Computed values

Within DFT-HSE06, VAsO4 in Cmcm is found to have a computed band gap E$_{g}$ of 3.17 eV.

Within r2SCAN+U, Sr₃₉NdCu₁₅HgO₆₄ in P1 is found to have a heat of formation of -2.31 eV per atom.

The (100) surface of TaOI2 in C2/m was studied in r2SCAN+rVV10, where its surface energy σ equals 0.14 J/m^2.

InGa3N4 in Cm was studied in DFT-HSE06, where its cell volume per atom equals 12.3 Å3/atom.

MgGeV$_{2}$O$_{8}$ in P-4, no. 81 was studied in DFT-HSE06, where its computed band gap E$_{g}$ equals 5.37 eV.

Y$_{2}$Mg$_{3}$N$_{4}$ in P6$_{3}$/mmc, no. 194 was studied in DFT-r2SCAN, where its cell volume per atom equals 13.5 Å3/atom.

Cl at an interstitial site in Bi$_{2}$GeTeO$_{8}$ in P2/c, no. 13 was studied in the study of a defect (r2SCAN, against HSE06's band edges), where its defect formation energy E$_{f}$ (E$_{F}$ at midgap, most favorable chemical potentials) equals 5.34 eV and its chlorine interstitial defect formation energy relative to the pure element, with the Fermi level at midgap equals 4.14 eV.

(C16H17ONSe)(C16H17O2N) in P1 was studied in G0W0@r2SCAN (with r2SCAN's spin-orbit coupling added), where its computed lowest direct G₀W₀ quasiparticle gap including SOC equals 4.66 eV and its computed E$_{g}$,dir − E$_{g}$ (G0W0+SOC) equals 0.04 eV.

BaPr$_{2}$Lu$_{2}$O$_{7}$ in Cmc2$_{1}$, no. 36 was studied in r2SCAN+rVV10, without spin-orbit coupling, averaged at 300 K, over all directions, where its avg. m$_{h}$* equals 1.74 m0.

Mg$_{8}$AlTe$_{6}$Se$_{3}$ in P1, no. 1 was studied in HSEsol, where its computed E$_{gap}$ with SO coupling equals 1.17 eV, its mass per unit volume equals 3.75 g/cm3 and its E$_{compound}$ − E$_{competing}$ phases equals 80 meV per atom.

Zn$_{2}$V$_{3}$O$_{8}$ in P4$_{3}$32, no. 212 was studied in r2SCAN+U+rVV10, where its magnetic moment per atom equals 0.23 μ_B/atom.

Within DFT-r2SCAN, NaPdP2 in C2/c is found to have a mass per unit volume of 4.55 g/cm3 and a cohesive energy (E$_{coh}$) of 3.51 eV per atom.